Simulation summary

- C₂GaKO₆ (R-3, No. 148): SevenNet-0 (machine-learned potential) B_0 50 GPa
- AuGaNi₂ (P4/mmm, No. 123): HSE12s B_0 176 GPa
- Ca4As2HBr (R-3m): DFT-PBEsol B_0 32 GPa
- Co₃IrSc₂ (R-3m, No. 166): DFT-PBEsol B_0 196 GPa
- Sc3CoPd2 (P4/mmm): DFT-PBEsol B_0 124 GPa
- GePSc₄Se₂ (P2/m, No. 10): MACE-MPA-0 (machine-learned potential) B_0 72 GPa
- Ta3W2Ni (P4/mmm): SevenNet-l3i5 (machine-learned potential) B_0 241 GPa
- Mn₂MoSi (Fm-3m, No. 225): DFT (r2SCAN) B_0 285 GPa